compound; functional; remark; ΔE(terrace → step foot) [eV]
a single Cu adatom at an A step (with a square microfacet), with Sb in every second site of its edge, of Cu(111); PBEsol; "the adatom is metastable, as it's lower once it enters or rearranges the surface; the added element's arrangement is assumed"; -0.553